hexagonal Ba2Zn2SnSi (P-6m2), 119Sn Mössbauer spectrum
functional: r²SCAN
isomer shift against CaSnO3 or SnO2 (Sn): 1.81 mm/s
quadrupole splitting (Sn): 0.33 mm/s
field gradient Vzz (Sn): -3.93 ×10²¹ V/m²
field gradient's asymmetry (Sn): 0.00

monoclinic NaNpSn2I8 (P2/m), 119Sn Mössbauer spectrum
functional: r²SCAN
isomer shift against CaSnO3 or SnO2 (Sn): 4.02 mm/s
quadrupole splitting (Sn): -0.30 mm/s
field gradient Vzz (Sn): 3.34 ×10²¹ V/m²
field gradient's asymmetry (Sn): 0.75

La4Rh2Sn (Cc), 119Sn Mössbauer spectrum
functional: r²SCAN
isomer shift against CaSnO3 or SnO2 (Sn): 1.89 mm/s
quadrupole splitting (Sn): 0.85 mm/s
field gradient Vzz (Sn): -9.62 ×10²¹ V/m²
field gradient's asymmetry (Sn): 0.65

monoclinic SnWO4 (P2/c), 119Sn Mössbauer spectrum
functional: r²SCAN
isomer shift against CaSnO3 or SnO2 (Sn): 3.70 mm/s
quadrupole splitting (Sn): 1.19 mm/s
field gradient Vzz (Sn): -13.7 ×10²¹ V/m²
field gradient's asymmetry (Sn): 0.57

Y6Mg5Sn (Cmmm), 119Sn Mössbauer spectrum
functional: r²SCAN
isomer shift against CaSnO3 or SnO2 (Sn): 1.81 mm/s
quadrupole splitting (Sn): -0.01 mm/s
field gradient Vzz (Sn): 0.085 ×10²¹ V/m²
field gradient's asymmetry (Sn): 0.38

tetragonal Ba2Pd4SnBi3 (P-4m2), 119Sn Mössbauer spectrum
functional: r²SCAN+rVV10
isomer shift against CaSnO3 or SnO2 (Sn): 2.11 mm/s
quadrupole splitting (Sn): 1.20 mm/s
field gradient Vzz (Sn): -14.5 ×10²¹ V/m²
field gradient's asymmetry (Sn): 0.00

rhombohedral CaY2SnO6 (R3), 119Sn Mössbauer spectrum
functional: r²SCAN
isomer shift against CaSnO3 or SnO2 (Sn): 0.17 mm/s
quadrupole splitting (Sn): -0.10 mm/s
field gradient Vzz (Sn): 1.19 ×10²¹ V/m²
field gradient's asymmetry (Sn): 0.00

LiRuSn4 (I4/mcm), 119Sn Mössbauer spectrum
functional: r²SCAN
isomer shift against CaSnO3 or SnO2 (Sn): 2.11 mm/s
quadrupole splitting (Sn): 1.15 mm/s
field gradient Vzz (Sn): -12.9 ×10²¹ V/m²
field gradient's asymmetry (Sn): 0.71

orthorhombic LaCuSnSe3 (Pnma), 119Sn Mössbauer spectrum
functional: r²SCAN
isomer shift against CaSnO3 or SnO2 (Sn): 3.69 mm/s
quadrupole splitting (Sn): -0.63 mm/s
field gradient Vzz (Sn): 6.90 ×10²¹ V/m²
field gradient's asymmetry (Sn): 0.80

tetragonal In9SnTe6 (I4/m), 119Sn Mössbauer spectrum
functional: r²SCAN+rVV10
isomer shift against CaSnO3 or SnO2 (Sn): 3.44 mm/s
quadrupole splitting (Sn): 0.48 mm/s
field gradient Vzz (Sn): -5.83 ×10²¹ V/m²
field gradient's asymmetry (Sn): 0.00

cubic Co10SnB3 (Fm-3m), 119Sn Mössbauer spectrum
functional: r²SCAN
isomer shift against CaSnO3 or SnO2 (Sn): 1.24 mm/s
quadrupole splitting (Sn): 0.00 mm/s

tetragonal YZn2Sn (P4/mmm), 119Sn Mössbauer spectrum
functional: r²SCAN
isomer shift against CaSnO3 or SnO2 (Sn): 2.01 mm/s
quadrupole splitting (Sn): -1.65 mm/s
field gradient Vzz (Sn): 19.9 ×10²¹ V/m²
field gradient's asymmetry (Sn): 0.00